{"formula": "CoMn(PO4)2", "sg": "P21/m", "xc": "r²SCAN+U", "pressure coefficient of the band gap dE_g/dP [meV/GPa]": -5.2, "calculated band gap volume deformation potential [eV]": 0.35, "calculated dE_g^dir/d ln V [eV]": 0.35, "logarithmic volume derivative of the magnetic moment": 0.12, "bulk modulus of elasticity [GPa]": 66.7}
{"formula": "monoclinic CoSeO₃·H₂O", "sg": "#14", "xc": "r²SCAN+U+rVV10", "3d orbital population per Co atom (occupied states)": 7.2, "barycentre of the filled part of the Co 3d band referenced to the valence band edge E_v [eV]": -2.38, "1s orbital population per H atom (occupied states)": 0.4, "barycentre of the filled part of the H 1s band referenced to the valence band edge E_v [eV]": -7.80, "4p orbital population per Se atom (occupied states)": 2.1, "barycentre of the filled part of the Se 4p band referenced to the valence band edge E_v [eV]": -5.25}
{"formula": "BaFeNiAs2", "sg": "I-4m2", "xc": "HSE06", "calculated band gap [eV]": 0.00}
{"formula": "hexagonal Sc₄InC₂As", "sg": "#187", "xc": "r²SCAN", "NN Sc–C separation [angstrom]": 2.29, "NN Sc–As separation [angstrom]": 2.83, "NN Sc–In separation [angstrom]": 3.26}
{"formula": "tetragonal Sc₂MgIr₄In", "sg": "#123", "xc": "r²SCAN", "calculated E_gap with SO coupling [eV]": 0.00}
{"formula": "Hf2RhGe2", "sg": "C2/m", "xc": "r²SCAN", "ratio of absorption cross-section to particle volume for a small sphere suspended in water at wavelengths of 400 to 700 nm [μm²/μm³]": 13, "ratio of absorption cross-section to particle volume for a small sphere suspended in water at wavelengths of 700 to 1350 nm [μm²/μm³]": 5.2}
{"formula": "orthorhombic InSb(P₂O₇)₂", "sg": "#33", "xc": "r²SCAN", "5p orbital population per Sb atom (occupied states)": 1.1, "barycentre of the filled part of the Sb 5p band referenced to the valence band edge E_v [eV]": -6.94, "3p orbital population per P atom (occupied states)": 1.1, "barycentre of the filled part of the P 3p band referenced to the valence band edge E_v [eV]": -5.44, "2p orbital population per O atom (occupied states)": 5.0, "barycentre of the filled part of the O 2p band referenced to the valence band edge E_v [eV]": -2.87}
{"formula": "SrSc4Ni5", "sg": "P4/mmm", "xc": "r²SCAN", "lightness in the CIE L*a*b* color space": 70, "CIE a*": 5, "CIELAB b*": 2, "CIELAB chroma C*": 6}